Calculated properties

* orthorhombic Ir5Al6 (No. 71): DFT-PBEsol density of states within about 0.4 eV of the Fermi level 0.260 states/eV per atom, shear modulus (Hill average) 110.7 GPa, Young's modulus (Hill average) 282.9 GPa, Poisson's ratio (Hill average) 0.277, longitudinal speed of sound in a polycrystal 5.487 km/s, transverse speed of sound in a polycrystal 3.045 km/s
* La4Lu2IrTe2 (Amm2): MACE-MPA-0 (machine-learned potential) volume 28.9 Å³/atom